Task: estimate the HSEsol+SOC result for Mo3TiB4 (Pmm2).
Answer: density of states within about 0.2 eV of the Fermi level 0.276 states/eV per atom

Task: estimate the BEEF-vdW result for Ti3Se2S4 (C2/m) (at 4 GPa).
Answer: density of states within about 0.2 eV of the Fermi level 0.230 states/eV per atom

Q: What does DFT-LDA give for Sn2S2SeTe (P3m1) (-1% uniaxial strain along [1-100])?
A: The density of states within about 0.2 eV of the Fermi level is 0.236 states/eV per atom.

Task: estimate the vdW-DF3-opt2 result for AgBrCl (P21/m) (+2% uniaxial strain along [010]).
Answer: density of states within about 0.2 eV of the Fermi level 0.714 states/eV per atom

Task: estimate the DFT-LDA result for GaIn4AsSb4 (R3m) (at 1.5 GPa).
Answer: density of states within about 0.2 eV of the Fermi level 0.050 states/eV per atom

Q: What does BEEF-vdW give for PdRhV6 (Pm-3)?
A: The density of states within about 0.2 eV of the Fermi level is 1.266 states/eV per atom.

Q: What does HSE06 hybrid DFT give for Mg3Cu2Zn (Cmmm) (on the lattice of Mg3Au2Zn)?
A: The density of states within about 0.2 eV of the Fermi level is 0.255 states/eV per atom.

Q: What does AM05 give for Ga2In2Ba (I4/mmm) (at 4 GPa)?
A: The density of states within about 0.2 eV of the Fermi level is 0.210 states/eV per atom.